{"compound": "AlInTe2", "space_group": "Cm", "method": "PBEsol", "density of states within about 0.4 eV of the Fermi level [states/eV per atom]": 0.250}
{"compound": "scandium nickel rhodium boride Sc2Ni3Rh3B4", "space_group": "Cmmm", "method": "HSE06", "density of states within about 0.4 eV of the Fermi level [states/eV per atom]": 0.266, "shear modulus (Hill average) [GPa]": 127.0, "Young's modulus (Hill average) [GPa]": 321.5, "highest zone-centre vibration of the computed cell [cm⁻¹]": 773.5, "Poisson's ratio (Hill average)": 0.266, "longitudinal speed of sound in a polycrystal [km/s]": 7.301}
{"compound": "Co2HfV intermetallic", "space_group": "P4/mmm", "method": "PBEsol+SOC", "density of states within about 0.4 eV of the Fermi level [states/eV per atom]": 1.069, "largest spin moment on one atom [μB]": 1.116, "largest orbital moment on one atom, in size [μB]": 0.053}
{"compound": "Ta2NbV3Mn6 intermetallic", "space_group": "Cmmm", "method": "SG4", "density of states within about 0.4 eV of the Fermi level [states/eV per atom]": 0.490, "energy of mixing from NbVMn2 and TaVMn2 in the P4/mmm structure [meV/atom]": 0.339}
{"compound": "BaPbMo2O6", "space_group": "Fm-3m", "method": "r²SCAN+rVV10", "density of states within about 0.4 eV of the Fermi level [states/eV per atom]": 0.394}
{"compound": "tantalum cobalt boride TaCo2B2", "space_group": "Fmmm", "method": "HSE06", "density of states within about 0.4 eV of the Fermi level [states/eV per atom]": 0.308, "highest zone-centre vibration of the computed cell [cm⁻¹]": 645.2}
{"compound": "HfNb3PtIn intermetallic", "space_group": "P1", "method": "r2SCAN", "density of states within about 0.4 eV of the Fermi level [states/eV per atom]": 0.780}
{"compound": "Co3RhFe2Ga2 intermetallic", "space_group": "Fmmm", "method": "r2SCAN", "density of states within about 0.4 eV of the Fermi level [states/eV per atom]": 0.434, "spin polarisation near the Fermi level [%]": -6.08, "highest zone-centre vibration of the computed cell [cm⁻¹]": 306.9, "largest spin moment on one atom [μB]": 3.124, "energy of mixing from Co2FeGa and Rh2FeGa in the P4/mmm structure [meV/atom]": 16.25}
{"compound": "La6Te4SO", "space_group": "C2/m", "method": "HSE06", "density of states within about 0.4 eV of the Fermi level [states/eV per atom]": 0.447, "energy of mixing from La3Te2S and La3Te2O in the P-3m1 structure [meV/atom]": 13.96}
{"compound": "Ruddlesden-Popper Sr3Fe2O6", "space_group": "I4/mmm", "system": "shear strain of +4.5% between the [001] and [110] directions", "method": "PBEsol", "remark": "not the ground state", "density of states within about 0.4 eV of the Fermi level [states/eV per atom]": 0.417, "spin polarisation near the Fermi level [%]": -63.84, "largest spin moment on one atom [μB]": 3.233, "energy relative to the unstrained cell [meV/atom]": 4.939, "shear stress [GPa]": 2.659}
{"compound": "SrCu2Ga intermetallic", "space_group": "C2/m", "method": "r²SCAN+SOC", "remark": "doubtful", "density of states within about 0.4 eV of the Fermi level [states/eV per atom]": 0.498}
{"compound": "TaV2 Laves phase", "space_group": "Fd-3m", "method": "r2SCAN", "density of states within about 0.4 eV of the Fermi level [states/eV per atom]": 1.393}
{"compound": "Ca4Ir2Pt2C3N", "space_group": "Fmmm", "method": "optB86b-vdW", "density of states within about 0.4 eV of the Fermi level [states/eV per atom]": 0.405}
{"compound": "manganese gold carbide Mn2AuC", "space_group": "C2/m", "method": "rev-vdW-DF2", "density of states within about 0.4 eV of the Fermi level [states/eV per atom]": 0.631, "spin polarisation near the Fermi level [%]": -26.67, "largest spin moment on one atom [μB]": 2.570}
{"compound": "K2AuBr3Cl", "space_group": "Amm2", "method": "PBEsol", "remark": "doubtful: a missing or small moment may come from starting with too little spin, or none", "density of states within about 0.4 eV of the Fermi level [states/eV per atom]": 0.294}
{"compound": "YScAu2Ga2 intermetallic", "space_group": "C2/m", "method": "LDA", "density of states within about 0.4 eV of the Fermi level [states/eV per atom]": 0.528}